{"formula": "Y-Pd-Cu compound Y4Pd3Cu", "sg": "Pmm2, no. 25", "case": "Sc_Y center (next to 7 Pd), 1 in 16", "xc": "DFT (r2SCAN)", "substitutional energy [eV]": 0.25}
{"formula": "Ca-La-Co compound CaLaCo4", "sg": "F-43m, no. 216", "xc": "HSE12", "remark": "doubtful: the run may have ended in a false, metastable or unconverged electronic or spin state", "electronic density of states near the Fermi level (within about 0.4 eV) [states/eV per atom]": 0.498, "degree of spin polarisation around E_F [%]": -58.10, "maximum spin magnetic moment on a single atom [μ_B]": 1.641}
{"formula": "cubic MgZrF6", "case": "Nb_Zr center, 1 in 4", "xc": "M05-2X", "calculated E_gap (HOMO-LUMO) [eV]": 6.039, "net spin magnetisation per cell [μ_B]": 1, "maximum spin magnetic moment on a single atom [μ_B]": 0.823}
{"formula": "Mo3 Pt1 S4 Te4", "sg": "R3m, no. 160", "xc": "DFT-LDA", "calculated energy gap [eV]": 0.00}
{"formula": "In2 O7 Si2", "sg": "C2/m, no. 12", "case": "Ru_In center, 1 in 6", "xc": "DFT (PBEsol)", "net spin magnetisation per cell [μ_B]": 1, "maximum spin magnetic moment on a single atom [μ_B]": 0.667}
{"formula": "Ti3Sn", "sg": "Pm-3m", "case": "Cu substituting for Sn, 1 in 8", "xc": "PET-OMAD-S (machine-learned potential)", "substitutional energy [eV]": 1.50}
{"formula": "calcium molybdenum oxide (Ca2MoO5)", "sg": "C2, no. 5", "case": "(100) slab, 12.9 Å film", "xc": "DFT-LDA", "remark": "doubtful: it includes the strain energy of another functional's geometry", "γ_surf [J/m^2]": 1.11}
{"formula": "D019 WIr3", "sg": "P63/mmc, no. 194", "case": "Sn_W center, 1 in 6", "xc": "DFT (r2SCAN)", "electronic density of states near the Fermi level (within about 0.4 eV) [states/eV per atom]": 0.465}